Calculated properties

HSE06 run on K2Y2SeS3 in No. 8 finished: calculated VBM–CBM gap = 3.18 eV
optB88-vdW run on Pt2Rh in No. 139 finished: average volume per atom = 15.2 Å³ per atom
HSE06 run on NaLa2TaO6 in P21/c finished: frequency of the lowest Γ-point optical mode (negative values denote imaginary frequencies) = 60.64 1/cm
MS-B86bl run on SrRhZn in Imma (remark: doubtful: it includes the strain energy of another functional's geometry) finished: E_form = -0.24 eV/atom
PBEsol run on CdGa4P4Se in No. 160, sheared by +1.8% between the [1-100] and [11-20] axes finished: calculated VBM–CBM gap = 1.14 eV
r2SCAN+SOC run on Sr7CaN4 in No. 160 finished: E_form = -0.71 eV/atom
r2SCAN run on Al3B2Sb5 in No. 160 (remark: without LO-TO splitting) finished: highest phonon wavenumber at q = 0 (without LO–TO splitting) = 544 1/cm
r2SCAN run on RbLiZnS2 in No. 15, +3% (100) biaxial strain (remark: without LO-TO splitting) finished: highest phonon wavenumber at q = 0 (without LO–TO splitting) = 359 1/cm